Computed values

DFT (PBEsol) gives Ti substituting for Al in V3Al (space group Pm-3n) (1 in 8) a substitution energy E_sub of 0.50 eV.
SevenNet-l3i5 (machine-learned potential) gives Mn_Fe in NiCo₃Fe (space group R3m) (1 out of 7) a substitution energy E_sub of 0.41 eV.
HSE06 hybrid DFT gives Hf substituting for Sr (next to 3 Au and 4 Cu) in Sr2AuCu (space group P21/m) (1 in 16) a substitution energy E_sub of 1.81 eV.
r2SCAN+D3(BJ)-ATM predicts that C_N (next to 6 Y) in ScYN₂ (space group P3̄m1) (1 out of 24) has a substitution energy E_sub of 4.32 eV.
MACE-MPA-0 (machine-learned potential) gives I substituting for S (6-fold site) in Nb6SnS8 (space group P-3) (1 in 16) a substitution energy E_sub of 3.16 eV.
HSE06 hybrid DFT gives Ag substituting for Zn in Sc4Ru2ZnGa (space group R-3m) (1 in 4) (remark: doubtful: it includes the strain energy of another functional's geometry) a substitution energy E_sub of 0.35 eV.
DFT (PBEsol) predicts that Cu_Bi (7-fold site) in beta-NbBiO₄ (1 out of 4) has a substitution energy E_sub of 3.04 eV.
SCAN predicts that Pt_Ti (site 1 of 2) in Ti₂Si₂MoC₅ (space group P3m1) (1 out of 8) (remark: doubtful: it includes the strain energy of another functional's geometry) has a substitution energy E_sub of 2.19 eV.
HSE06 hybrid DFT predicts that As_S (next to 4 Cd) in ZnCd₃S₂Te₂ (space group Pm) (1 out of 8) (remark: doubtful: it includes the strain energy of another functional's geometry) has a substitution energy E_sub of 2.33 eV.
optB88-vdW predicts that Sn substituting for Ta in Ta2GaC MAX phase (space group P63/mmc) (1 in 16) (remark: doubtful: it includes the strain energy of another functional's geometry) has a substitution energy E_sub of 4.23 eV.
DFT-LDA predicts that Pb substituting for Li (6-fold site) in Li2MgCoF6 (space group R3) (1 in 8) (remark: doubtful: it includes the strain energy of another functional's geometry) has a substitution energy E_sub of 3.68 eV.
MACE-MPA-0+D3(BJ) (machine-learned potential) gives Bi_Sr in tetragonal TiSrO₃ (1 out of 8) a substitution energy E_sub of 5.13 eV.